Relaxed structures from a DFT study of Mo on Si's site at the Si core of the basal 90° Shockley partial in SiC (P63mc)

They can include metastable forms and reference structures, such as a clean host or a free molecule. Learned potentials proposed many of the starting structures, and made any amorphous part.

The defect in the dipole's cell (C448MoSi447, charge -1, net moment 1 μB), relaxed in r2SCAN:
896
Lattice="19.5304 -20.1947 -1.4829 17.7455 20.1947 1.5496 0 0 12.3107" pbc="T T T"
C 7.013 -2.979 -0.083
Si 5.335 -2.253 -0.1
C 19.102 -17.971 -0.023
Si 20.897 -17.346 -0.027
C 20.981 -15.451 -0.005
C 15.683 -15.43 0
Si 17.453 -14.806 0
Si 22.772 -14.826 0
C 17.494 -12.911 0.019
C 22.812 -12.92 0.024
Si 15.727 -12.287 0.019
Si 21.038 -12.286 0.023
Si 26.387 -12.312 0.046
C 10.426 -10.418 0.028
C 15.733 -10.403 0.036
C 21.051 -10.389 0.04
Si 13.959 -9.786 0.037
Si 19.271 -9.761 0.042
Si 24.62 -9.743 0.047
C 8.648 -7.951 0.007
Si 10.421 -7.36 0.039
C 31.823 -5.334 0.032
Si 6.936 -4.852 -0.031
Si 28.2 -4.561 0.044
C 33.751 -2.819 0.006
C 28.213 -2.582 0.021
Si 31.979 -2.155 -0.003
C 26.399 -10.394 0.051
C 13.941 -7.905 0.053
C 19.252 -7.863 0.058
C 24.62 -7.824 0.059
C 29.975 -7.827 0.052
Si 15.696 -7.263 0.06
Si 21.025 -7.227 0.061
Si 26.406 -7.168 0.061
C 10.414 -5.509 0.063
C 15.646 -5.378 0.082
C 20.973 -5.335 0.078
C 26.397 -5.243 0.07
Si 12.14 -4.822 0.084
Si 17.394 -4.729 0.084
Si 22.745 -4.684 0.082
C 12.085 -2.936 0.13
C 17.279 -2.836 0.104
C 22.63 -2.791 0.103
Si 15.483 -2.221 0.118
Si 20.801 -2.184 0.102
Si 26.266 -2.058 0.103
C 15.255 -0.335 0.145
C 20.583 -0.301 0.12
Mo 28.313 0.039 0.103
Si 18.774 0.324 0.117
Si 24.114 0.414 0.118
Si 10.322 -2.409 0.156
C 25.973 -0.173 0.177
Si 13.428 0.277 0.194
C 9.898 -0.575 0.452
C 8.311 -0.558 1.101
Si 7.892 -2.392 1.443
C 2.933 -0.317 1.419
Si 4.759 0.293 1.37
C 4.937 2.185 1.434
Si 6.775 2.768 1.44
Si 18.242 -17.335 1.52
C 23.654 -15.47 1.534
C 18.325 -15.442 1.536
Si 14.822 -14.786 1.54
Si 20.105 -14.813 1.538
Si 7.767 -7.35 1.539
C 7.781 -5.494 1.522
C 4.44 -2.874 1.451
Si 2.715 -2.213 1.456
Si 34.678 -2.188 1.54
C 29.833 -0.287 1.512
C 34.892 -0.295 1.511
Si 36.687 0.331 1.514
Si 31.493 0.375 1.488
C 31.588 2.264 1.529
Si 33.351 2.876 1.53
Si 28.145 2.997 1.523
C 6.818 4.677 1.495
Si 10.429 10.439 1.544
C 15.801 12.307 1.533
C 21.099 12.286 1.536
Si 17.584 12.932 1.53
Si 22.871 12.888 1.537
Si 12.246 12.969 1.53
C 17.647 14.823 1.511
C 22.91 14.765 1.513
Si 14.105 15.482 1.511
Si 19.436 15.453 1.505
C 19.559 17.349 1.475
Si 17.814 17.995 1.478
C 14.851 -12.9 1.558
C 20.148 -12.913 1.558
C 25.486 -12.944 1.577
Si 13.085 -12.28 1.558
Si 18.378 -12.286 1.56
Si 23.71 -12.293 1.568
C 13.085 -10.41 1.573
C 18.387 -10.395 1.577
C 23.725 -10.386 1.582
Si 11.311 -9.811 1.57
Si 16.61 -9.77 1.578
Si 21.942 -9.751 1.582
Si 27.291 -9.743 1.593
C 11.302 -7.947 1.579
C 16.588 -7.878 1.596
C 21.932 -7.846 1.597
C 27.299 -7.816 1.597
Si 13.054 -7.302 1.594
Si 18.352 -7.244 1.6
Si 23.712 -7.201 1.6
Si 29.084 -7.168 1.59
C 13.02 -5.427 1.619
C 18.297 -5.355 1.619
C 23.677 -5.3 1.614
C 29.105 -5.237 1.582
Si 9.544 -4.919 1.603
Si 14.753 -4.755 1.626
Si 20.057 -4.712 1.62
Si 30.948 -4.677 1.572
Si 25.462 -4.629 1.616
C 19.937 -2.819 1.637
C 31.048 -2.799 1.55
C 25.38 -2.721 1.638
Si 18.129 -2.202 1.643
Si 23.513 -2.143 1.636
Si 29.272 -2.071 1.58
Si 21.451 0.346 1.646
C 10.508 2.084 1.648
C 15.936 2.201 1.643
C 21.249 2.234 1.628
C 26.38 2.439 1.644
Si 12.302 2.768 1.645
Si 17.699 2.838 1.63
Si 22.985 2.886 1.627
C 12.234 4.671 1.602
C 17.611 4.727 1.604
C 22.916 4.769 1.602
C 28.162 4.866 1.565
Si 8.624 5.288 1.561
Si 14.018 5.331 1.6
Si 19.376 5.367 1.599
Si 24.661 5.44 1.594
Si 29.93 5.433 1.552
C 8.634 7.22 1.555
C 13.989 7.238 1.577
C 19.336 7.26 1.579
C 24.638 7.309 1.579
C 29.948 7.311 1.569
Si 12.202 7.864 1.569
Si 17.556 7.88 1.576
Si 22.866 7.898 1.577
Si 28.175 7.915 1.57
C 12.206 9.776 1.551
C 17.549 9.771 1.557
C 22.854 9.771 1.562
Si 15.775 10.407 1.552
Si 21.087 10.399 1.556
Si 26.396 10.379 1.568
C 9.559 -3.088 1.666
C 14.653 -2.861 1.655
Si 12.869 -2.262 1.678
C 17.922 -0.317 1.655
C 23.287 -0.262 1.658
Si 16.108 0.308 1.673
C 12.577 -0.379 1.76
Si 26.645 0.618 1.807
Si 10.705 0.185 1.891
Si 7.492 0.207 2.75
Si 28.917 0.545 2.819
C 5.621 -0.359 2.88
Si 6.936 -4.852 3.047
C 7.013 -2.978 2.995
Si 5.335 -2.253 2.978
C 32.3 -0.272 3.044
Si 2.074 0.321 2.968
C 7.684 2.106 2.969
C 2.24 2.214 2.99
Si 4.053 2.827 2.981
Si 5.927 5.334 3.036
C 20.291 14.809 3.048
Si 22.071 15.423 3.044
Si 16.782 15.465 3.047
C 16.905 17.36 3.024
C 19.103 -17.97 3.058
Si 20.898 -17.346 3.052
C 20.981 -15.451 3.073
C 15.683 -15.428 3.076
Si 17.455 -14.806 3.078
Si 22.772 -14.826 3.077
C 17.495 -12.91 3.096
C 22.812 -12.92 3.101
Si 15.73 -12.282 3.099
Si 21.038 -12.286 3.101
Si 26.387 -12.312 3.123
C 10.426 -10.416 3.107
C 15.733 -10.4 3.114
C 21.051 -10.389 3.117
C 26.398 -10.395 3.128
Si 13.96 -9.785 3.115
Si 19.27 -9.761 3.119
Si 24.619 -9.744 3.125
C 8.648 -7.95 3.085
C 13.941 -7.904 3.131
C 19.252 -7.863 3.136
C 24.618 -7.827 3.137
C 29.975 -7.827 3.131
Si 10.421 -7.359 3.117
Si 15.696 -7.263 3.138
Si 21.025 -7.227 3.139
Si 26.402 -7.172 3.138
C 10.414 -5.509 3.14
C 26.391 -5.253 3.147
C 31.824 -5.329 3.118
Si 28.192 -4.58 3.124
C 33.757 -2.821 3.089
C 28.19 -2.628 3.105
Si 31.993 -2.152 3.077
Si 34.065 0.343 3.062
C 34.209 2.237 3.069
C 28.987 2.39 3.065
Si 9.543 2.692 3.139
Si 30.756 2.932 3.064
C 9.525 4.626 3.118
C 14.932 4.709 3.144
C 20.271 4.74 3.141
C 30.802 4.809 3.089
C 25.531 4.856 3.144
Si 11.318 5.296 3.131
Si 16.706 5.354 3.138
Si 22.026 5.387 3.137
Si 27.293 5.469 3.102
C 11.308 7.219 3.11
C 16.668 7.252 3.117
C 21.991 7.273 3.119
C 27.288 7.332 3.11
Si 9.529 7.867 3.095
Si 14.883 7.872 3.113
Si 20.217 7.886 3.115
Si 25.516 7.916 3.116
C 9.536 9.788 3.083
C 14.881 9.77 3.094
C 20.205 9.77 3.098
C 25.508 9.778 3.108
Si 13.105 10.414 3.089
Si 18.436 10.405 3.093
Si 23.736 10.389 3.099
C 13.129 12.322 3.074
C 18.457 12.3 3.073
C 23.739 12.262 3.081
Si 14.921 12.942 3.07
Si 20.234 12.92 3.07
C 14.982 14.835 3.053
C 15.646 -5.378 3.16
C 20.974 -5.335 3.154
Si 12.141 -4.822 3.162
Si 17.394 -4.729 3.161
Si 22.745 -4.684 3.155
C 12.085 -2.936 3.208
C 17.278 -2.836 3.18
C 22.633 -2.789 3.17
Si 10.322 -2.409 3.234
Si 15.483 -2.221 3.195
Si 20.803 -2.184 3.173
Si 26.266 -2.057 3.179
C 15.254 -0.335 3.221
C 20.594 -0.3 3.18
Si 18.779 0.324 3.185
Si 24.083 0.389 3.233
C 13.243 2.169 3.195
C 18.603 2.216 3.17
C 23.854 2.273 3.177
Si 15.017 2.817 3.177
Si 20.355 2.853 3.163
Si 25.55 3 3.175
C 25.907 -0.189 3.317
Si 13.427 0.277 3.271
C 9.898 -0.575 3.529
C 8.311 -0.558 4.179
C 29.611 -0.197 4.44
Si 4.759 0.293 4.448
C 4.44 -2.874 4.529
Si 7.892 -2.391 4.521
Si 2.716 -2.213 4.535
C 2.934 -0.317 4.498
Si 31.418 0.378 4.537
C 4.937 2.185 4.512
Si 6.776 2.768 4.518
C 18.012 19.891 4.537
Si 18.236 -17.336 4.599
C 23.654 -15.47 4.613
C 18.323 -15.443 4.615
Si 14.824 -14.783 4.619
Si 20.104 -14.814 4.616
C 14.852 -12.898 4.635
C 20.148 -12.913 4.636
Si 13.085 -12.279 4.638
Si 18.378 -12.286 4.639
Si 23.709 -12.293 4.646
Si 11.311 -9.811 4.649
Si 7.767 -7.35 4.617
C 7.781 -5.494 4.6
Si 30.931 -4.661 4.65
C 31.009 -2.762 4.624
Si 34.679 -2.187 4.622
Si 29.216 -2.053 4.605
C 34.901 -0.294 4.604
Si 36.691 0.332 4.6
C 31.579 2.27 4.6
Si 33.353 2.876 4.607
Si 28.158 3.021 4.62
C 6.818 4.677 4.573
C 28.169 4.871 4.632
Si 8.624 5.288 4.639
Si 29.94 5.444 4.63
C 8.634 7.22 4.633
C 29.949 7.317 4.646
Si 12.202 7.864 4.647
Si 28.175 7.919 4.649
C 12.206 9.776 4.63
C 17.549 9.771 4.635
C 22.852 9.773 4.64
Si 10.429 10.439 4.622
Si 15.775 10.407 4.63
Si 21.086 10.4 4.634
Si 26.396 10.381 4.645
C 15.801 12.307 4.612
C 21.099 12.286 4.614
Si 17.584 12.932 4.609
Si 22.871 12.889 4.614
Si 12.246 12.97 4.613
C 17.648 14.823 4.59
C 22.91 14.765 4.591
Si 14.108 15.481 4.591
Si 19.437 15.453 4.583
C 19.56 17.349 4.554
Si 17.815 17.995 4.558
C 25.486 -12.944 4.655
C 13.085 -10.41 4.651
C 18.386 -10.396 4.655
C 23.724 -10.388 4.66
Si 16.61 -9.769 4.657
Si 21.941 -9.753 4.66
Si 27.291 -9.744 4.67
C 11.302 -7.947 4.657
C 16.588 -7.878 4.674
C 21.929 -7.848 4.675
C 27.297 -7.818 4.675
Si 13.054 -7.302 4.672
Si 18.352 -7.244 4.678
Si 23.709 -7.204 4.678
Si 29.083 -7.171 4.671
C 13.021 -5.427 4.697
C 18.297 -5.355 4.696
C 23.669 -5.305 4.691
C 29.1 -5.243 4.663
Si 9.544 -4.919 4.681
Si 14.754 -4.755 4.703
Si 20.057 -4.712 4.696
Si 25.453 -4.636 4.691
C 9.559 -3.088 4.744
C 14.653 -2.861 4.733
C 19.937 -2.819 4.71
C 25.361 -2.734 4.708
Si 18.129 -2.201 4.718
Si 23.497 -2.149 4.715
C 17.921 -0.316 4.726
C 23.227 -0.272 4.745
Si 16.107 0.308 4.747
Si 21.423 0.343 4.726
C 10.508 2.084 4.726
C 15.934 2.201 4.719
C 21.239 2.233 4.707
C 26.416 2.405 4.709
Si 12.302 2.768 4.722
Si 17.697 2.837 4.705
Si 22.976 2.884 4.707
C 12.234 4.671 4.68
C 17.61 4.727 4.681
C 22.911 4.769 4.681
Si 14.018 5.331 4.677
Si 19.374 5.367 4.676
Si 24.654 5.445 4.675
C 13.99 7.238 4.655
C 19.335 7.26 4.656
C 24.634 7.313 4.659
Si 17.556 7.88 4.653
Si 22.864 7.901 4.655
Si 12.87 -2.262 4.756
C 12.578 -0.379 4.838
Si 26.633 0.562 4.937
Si 10.706 0.185 4.969
Si 7.493 0.207 5.827
Si 28.818 0.557 5.937
C 5.622 -0.359 5.957
Si 2.075 0.321 6.048
C 7.684 2.106 6.047
C 19.097 -17.971 6.135
Si 20.894 -17.346 6.13
Si 6.936 -4.852 6.125
C 7.014 -2.979 6.073
Si 5.336 -2.253 6.055
C 32.229 -0.264 6.099
Si 34.03 0.345 6.128
C 2.239 2.214 6.069
C 34.198 2.237 6.147
C 28.998 2.402 6.142
Si 4.052 2.827 6.06
Si 30.757 2.937 6.147
Si 5.927 5.334 6.114
Si 14.921 12.943 6.149
Si 20.234 12.92 6.149
C 14.982 14.837 6.134
C 20.291 14.809 6.127
Si 22.072 15.423 6.122
Si 16.782 15.465 6.126
C 16.905 17.36 6.105
C 20.979 -15.451 6.151
C 15.681 -15.43 6.155
Si 17.453 -14.807 6.157
Si 22.771 -14.827 6.155
C 17.495 -12.911 6.174
C 22.812 -12.921 6.179
Si 15.729 -12.283 6.178
Si 21.037 -12.287 6.179
Si 26.387 -12.312 6.201
C 10.426 -10.419 6.185
C 15.733 -10.401 6.193
C 21.05 -10.391 6.195
C 26.398 -10.395 6.206
Si 13.96 -9.786 6.194
Si 19.27 -9.762 6.198
Si 24.618 -9.745 6.203
C 8.648 -7.951 6.163
C 13.941 -7.904 6.209
C 19.25 -7.864 6.214
C 24.616 -7.828 6.214
C 29.975 -7.828 6.21
Si 10.421 -7.359 6.195
Si 15.696 -7.263 6.216
Si 21.023 -7.229 6.217
Si 26.4 -7.173 6.215
C 10.414 -5.509 6.218
C 15.646 -5.377 6.238
C 20.969 -5.337 6.232
C 26.385 -5.254 6.224
C 31.816 -5.319 6.193
Si 12.141 -4.822 6.239
Si 17.395 -4.728 6.239
Si 22.74 -4.689 6.233
Si 28.183 -4.571 6.196
C 22.62 -2.796 6.248
C 33.74 -2.812 6.163
C 28.169 -2.602 6.167
Si 31.967 -2.149 6.157
C 18.595 2.216 6.247
C 23.851 2.267 6.248
Si 9.543 2.692 6.217
Si 20.346 2.855 6.24
Si 25.557 2.979 6.241
C 9.526 4.626 6.196
C 14.932 4.709 6.222
C 20.266 4.741 6.218
C 25.533 4.842 6.211
C 30.805 4.814 6.165
Si 11.318 5.296 6.209
Si 16.706 5.353 6.216
Si 22.021 5.389 6.214
Si 27.294 5.464 6.181
C 11.308 7.219 6.188
C 16.668 7.252 6.195
C 21.988 7.274 6.196
C 27.288 7.327 6.186
Si 9.529 7.867 6.173
Si 14.883 7.872 6.191
Si 20.215 7.887 6.193
Si 25.516 7.918 6.192
C 9.536 9.788 6.161
C 14.881 9.77 6.172
C 20.204 9.77 6.176
C 25.509 9.779 6.185
Si 13.104 10.415 6.167
Si 18.436 10.405 6.17
Si 23.736 10.389 6.177
C 13.129 12.324 6.154
C 18.458 12.3 6.151
C 23.739 12.262 6.158
C 12.086 -2.936 6.285
C 17.281 -2.835 6.258
Si 10.323 -2.409 6.311
Si 15.484 -2.22 6.272
Si 20.794 -2.184 6.251
Si 26.222 -2.071 6.26
C 15.257 -0.335 6.298
C 20.564 -0.301 6.257
Si 13.429 0.277 6.348
Si 18.765 0.324 6.262
Si 24.028 0.374 6.308
C 13.243 2.169 6.273
Si 15.017 2.817 6.255
C 25.81 -0.222 6.393
C 9.899 -0.575 6.607
C 8.311 -0.558 7.257
C 29.586 -0.185 7.512
Si 4.76 0.293 7.526
C 4.441 -2.875 7.607
Si 7.892 -2.392 7.598
Si 2.716 -2.213 7.612
C 2.936 -0.318 7.576
Si 31.384 0.381 7.629
C 4.937 2.185 7.589
Si 6.776 2.768 7.596
C 19.56 17.349 7.632
Si 17.815 17.996 7.637
C 18.014 19.891 7.619
Si 18.23 -17.338 7.678
C 23.654 -15.47 7.69
C 18.32 -15.444 7.694
Si 14.818 -14.79 7.699
Si 20.101 -14.815 7.694
C 14.85 -12.903 7.713
C 20.147 -12.914 7.714
C 25.486 -12.944 7.733
Si 13.083 -12.285 7.718
Si 18.376 -12.287 7.717
Si 23.709 -12.294 7.723
C 13.085 -10.413 7.729
C 18.386 -10.396 7.733
C 23.724 -10.388 7.738
Si 11.311 -9.812 7.726
Si 16.61 -9.771 7.736
Si 21.94 -9.754 7.738
Si 27.29 -9.744 7.748
C 11.302 -7.948 7.735
Si 7.768 -7.351 7.695
Si 13.054 -7.303 7.75
Si 29.081 -7.167 7.746
C 7.781 -5.494 7.678
C 29.093 -5.237 7.737
Si 30.924 -4.655 7.729
C 30.995 -2.758 7.704
Si 34.669 -2.185 7.697
Si 29.2 -2.037 7.677
C 34.874 -0.292 7.672
Si 36.677 0.332 7.673
C 31.572 2.27 7.681
Si 33.344 2.874 7.689
Si 28.156 3.009 7.707
C 6.818 4.677 7.651
C 28.168 4.863 7.71
Si 8.624 5.288 7.716
Si 24.653 5.444 7.743
Si 29.939 5.439 7.712
C 8.634 7.22 7.71
C 13.99 7.238 7.732
C 19.335 7.26 7.735
C 24.635 7.312 7.731
C 29.949 7.313 7.724
Si 12.202 7.864 7.725
Si 17.556 7.88 7.731
Si 22.864 7.9 7.732
Si 28.175 7.913 7.728
C 12.205 9.775 7.708
C 17.549 9.771 7.713
C 22.853 9.772 7.718
Si 10.429 10.439 7.701
Si 15.775 10.407 7.708
Si 21.087 10.4 7.711
Si 26.397 10.38 7.724
C 15.801 12.308 7.69
C 21.099 12.286 7.691
Si 17.585 12.932 7.687
Si 22.872 12.888 7.692
Si 12.244 12.975 7.689
C 17.648 14.824 7.668
C 22.91 14.765 7.669
Si 14.102 15.486 7.668
Si 19.437 15.453 7.661
C 16.588 -7.878 7.752
C 21.927 -7.85 7.753
C 27.296 -7.817 7.753
Si 18.352 -7.244 7.756
Si 23.706 -7.207 7.756
C 13.021 -5.427 7.774
C 18.297 -5.355 7.774
C 23.664 -5.309 7.769
Si 9.544 -4.919 7.758
Si 14.754 -4.755 7.781
Si 20.057 -4.711 7.776
Si 25.445 -4.644 7.77
C 9.56 -3.088 7.822
C 14.654 -2.861 7.811
C 19.938 -2.818 7.793
C 25.341 -2.75 7.791
Si 12.87 -2.262 7.834
Si 18.129 -2.2 7.798
Si 23.48 -2.151 7.793
C 17.92 -0.315 7.81
C 23.166 -0.278 7.814
Si 16.107 0.308 7.828
Si 21.392 0.342 7.8
C 10.509 2.084 7.803
C 15.934 2.201 7.798
C 21.23 2.234 7.78
C 26.411 2.393 7.774
Si 12.302 2.768 7.8
Si 17.696 2.837 7.785
Si 22.967 2.886 7.775
C 12.235 4.671 7.757
C 17.609 4.727 7.76
C 22.908 4.771 7.753
Si 14.018 5.331 7.755
Si 19.374 5.367 7.754
C 12.579 -0.379 7.915
Si 10.706 0.185 8.046
Si 26.591 0.538 7.968
Si 7.493 0.207 8.905
C 5.623 -0.359 9.035
Si 5.336 -2.253 9.133
Si 2.073 0.321 9.122
Si 28.793 0.521 9.073
C 7.684 2.106 9.125
C 2.239 2.213 9.145
Si 4.052 2.827 9.136
C 19.099 -17.972 9.21
Si 20.895 -17.347 9.206
C 20.979 -15.452 9.229
C 15.675 -15.435 9.234
Si 17.448 -14.81 9.236
Si 22.771 -14.827 9.233
C 8.648 -7.952 9.24
Si 6.936 -4.853 9.202
C 7.014 -2.979 9.15
C 33.738 -2.812 9.238
C 28.154 -2.607 9.239
Si 31.962 -2.144 9.237
C 32.213 -0.261 9.184
Si 34.012 0.345 9.208
C 34.191 2.235 9.227
C 28.983 2.378 9.226
Si 30.741 2.922 9.233
C 30.799 4.803 9.245
Si 5.927 5.334 9.191
C 9.536 9.789 9.239
C 14.881 9.771 9.25
Si 13.104 10.416 9.244
Si 18.436 10.405 9.248
C 13.128 12.326 9.229
C 18.458 12.3 9.228
C 23.74 12.261 9.236
Si 14.921 12.945 9.226
Si 20.234 12.92 9.226
C 14.979 14.84 9.209
C 20.292 14.808 9.204
Si 22.072 15.423 9.199
Si 16.78 15.466 9.203
C 16.899 17.363 9.18
C 17.493 -12.913 9.253
C 22.812 -12.92 9.257
Si 15.726 -12.288 9.256
Si 21.037 -12.287 9.257
Si 26.387 -12.312 9.279
C 10.427 -10.42 9.261
C 15.732 -10.404 9.271
C 21.051 -10.391 9.273
C 26.398 -10.394 9.284
Si 13.959 -9.787 9.271
Si 19.27 -9.761 9.275
Si 24.618 -9.745 9.28
C 13.941 -7.905 9.287
C 19.251 -7.863 9.292
C 24.615 -7.829 9.292
C 29.973 -7.824 9.287
Si 10.421 -7.36 9.273
Si 15.696 -7.263 9.294
Si 21.023 -7.228 9.294
Si 26.399 -7.173 9.294
C 10.414 -5.509 9.296
C 15.646 -5.377 9.316
C 20.971 -5.336 9.311
C 26.382 -5.256 9.303
C 31.816 -5.321 9.266
Si 12.141 -4.822 9.317
Si 17.394 -4.728 9.317
Si 22.742 -4.687 9.315
Si 28.177 -4.566 9.271
C 17.28 -2.835 9.337
C 22.624 -2.792 9.337
Si 20.796 -2.182 9.335
Si 26.214 -2.069 9.327
Si 18.768 0.324 9.349
C 18.598 2.216 9.327
C 23.837 2.271 9.312
Si 9.543 2.692 9.294
Si 15.017 2.817 9.334
Si 20.349 2.854 9.32
Si 25.54 2.996 9.296
C 9.526 4.626 9.274
C 14.932 4.709 9.3
C 20.268 4.741 9.297
C 25.527 4.851 9.277
Si 11.318 5.296 9.287
Si 16.706 5.353 9.295
Si 22.024 5.388 9.291
Si 27.298 5.448 9.266
C 11.308 7.219 9.265
C 16.668 7.252 9.273
C 21.99 7.274 9.274
C 27.291 7.318 9.266
Si 9.529 7.867 9.25
Si 14.882 7.872 9.269
Si 20.216 7.886 9.271
Si 25.518 7.911 9.27
C 20.205 9.77 9.253
C 25.51 9.774 9.263
Si 23.737 10.387 9.254
C 12.086 -2.936 9.363
Si 10.323 -2.409 9.389
Si 15.484 -2.22 9.351
C 15.256 -0.335 9.378
C 20.572 -0.299 9.352
C 25.71 -0.237 9.386
Si 13.429 0.277 9.427
Si 23.979 0.378 9.352
C 13.243 2.169 9.351
C 9.899 -0.575 9.685
C 8.311 -0.558 10.334
C 29.604 -0.247 10.552
Si 4.759 0.293 10.602
C 4.44 -2.874 10.684
Si 7.892 -2.392 10.676
Si 2.715 -2.213 10.689
Si 29.229 -2.034 10.728
C 2.934 -0.317 10.652
C 34.886 -0.295 10.739
Si 36.682 0.331 10.745
Si 31.341 0.374 10.73
C 4.937 2.184 10.666
Si 6.776 2.768 10.673
C 6.818 4.677 10.728
C 17.647 14.824 10.744
C 22.91 14.765 10.747
Si 14.1 15.487 10.744
Si 19.436 15.453 10.738
C 19.559 17.35 10.708
Si 17.813 17.996 10.712
C 18.01 19.891 10.689
Si 18.236 -17.337 10.752
C 23.654 -15.47 10.767
C 18.323 -15.444 10.77
Si 14.805 -14.804 10.776
Si 20.103 -14.814 10.771
C 14.845 -12.911 10.791
C 20.147 -12.914 10.792
C 25.486 -12.944 10.81
Si 13.082 -12.286 10.793
Si 18.377 -12.287 10.793
Si 23.71 -12.293 10.801
C 13.084 -10.414 10.806
C 18.386 -10.396 10.81
C 23.725 -10.387 10.816
Si 11.311 -9.812 10.803
Si 16.61 -9.771 10.812
Si 21.942 -9.752 10.816
Si 27.291 -9.743 10.826
C 11.302 -7.948 10.812
C 16.588 -7.878 10.83
C 21.93 -7.847 10.831
C 27.297 -7.815 10.83
Si 7.768 -7.351 10.773
Si 13.054 -7.303 10.827
Si 18.352 -7.244 10.833
Si 23.71 -7.203 10.834
Si 29.081 -7.164 10.824
C 7.781 -5.494 10.756
C 23.671 -5.303 10.849
C 29.097 -5.231 10.814
Si 9.544 -4.919 10.836
Si 30.934 -4.661 10.806
C 31.017 -2.775 10.784
Si 34.672 -2.187 10.771
Si 26.549 0.588 10.804
C 31.559 2.26 10.767
C 26.371 2.426 10.824
Si 28.154 2.939 10.815
Si 33.33 2.868 10.771
C 12.234 4.671 10.835
C 17.611 4.727 10.838
C 22.913 4.771 10.832
C 28.166 4.831 10.795
Si 8.624 5.288 10.794
Si 14.018 5.331 10.833
Si 19.376 5.367 10.833
Si 24.659 5.439 10.823
Si 29.929 5.421 10.794
C 8.634 7.22 10.788
C 13.989 7.238 10.81
C 19.336 7.26 10.813
C 24.637 7.308 10.811
C 29.947 7.303 10.803
Si 12.202 7.864 10.802
Si 17.556 7.88 10.809
Si 22.866 7.898 10.81
Si 28.176 7.911 10.804
C 12.205 9.776 10.784
C 17.549 9.771 10.79
C 22.854 9.77 10.795
Si 10.429 10.441 10.778
Si 15.775 10.407 10.785
Si 21.087 10.399 10.789
Si 26.397 10.378 10.801
C 15.801 12.308 10.766
C 21.1 12.285 10.769
Si 17.585 12.932 10.764
Si 22.872 12.888 10.77
Si 12.243 12.975 10.765
C 13.021 -5.427 10.852
C 18.297 -5.355 10.852
Si 14.754 -4.755 10.859
Si 20.057 -4.711 10.854
Si 25.454 -4.634 10.851
C 9.559 -3.088 10.899
C 14.653 -2.861 10.888
C 19.938 -2.818 10.873
C 25.364 -2.733 10.88
Si 12.87 -2.262 10.911
Si 18.129 -2.201 10.878
Si 23.497 -2.144 10.878
C 17.921 -0.316 10.892
C 23.221 -0.267 10.92
Si 16.107 0.308 10.908
Si 21.42 0.344 10.896
C 10.508 2.084 10.881
C 15.935 2.201 10.877
C 21.24 2.234 10.862
Si 12.302 2.768 10.878
Si 17.698 2.838 10.864
Si 22.977 2.888 10.853
C 12.578 -0.379 10.993
Si 10.706 0.185 11.124
Si 7.492 0.207 11.982
C 5.621 -0.359 12.112
C 32.26 -0.273 12.244
Si 2.073 0.321 12.2
C 7.684 2.106 12.202
C 2.239 2.213 12.222
Si 4.052 2.827 12.214
Si 34.04 0.341 12.274
C 34.201 2.234 12.3
C 28.93 2.285 12.34
Si 30.684 2.865 12.312
C 30.784 4.775 12.328
Si 5.927 5.334 12.269
Si 27.301 5.455 12.335
C 11.308 7.219 12.343
C 27.291 7.323 12.341
Si 9.528 7.867 12.327
Si 14.883 7.872 12.346
Si 20.217 7.886 12.349
Si 25.519 7.912 12.347
C 9.536 9.789 12.316
C 14.881 9.77 12.327
C 20.205 9.77 12.331
C 25.509 9.775 12.34
Si 13.105 10.415 12.32
Si 18.437 10.405 12.325
Si 23.737 10.387 12.332
C 13.129 12.323 12.304
C 18.458 12.3 12.306
C 23.739 12.261 12.314
Si 14.921 12.944 12.302
Si 20.234 12.92 12.303
C 14.98 14.838 12.284
C 20.291 14.808 12.281
Si 22.071 15.423 12.277
Si 16.78 15.465 12.279
C 16.901 17.361 12.256
C 13.243 2.17 12.429
C 18.603 2.216 12.406
C 23.854 2.282 12.397
Si 9.543 2.692 12.372
Si 15.017 2.817 12.411
Si 20.355 2.855 12.398
Si 25.558 2.989 12.387
C 9.525 4.626 12.351
C 14.932 4.709 12.377
C 20.271 4.741 12.375
C 25.536 4.847 12.364
Si 11.318 5.297 12.364
Si 16.707 5.353 12.372
Si 22.027 5.387 12.37
C 16.668 7.252 12.351
C 21.991 7.273 12.352
C 18.011 19.891 13.766
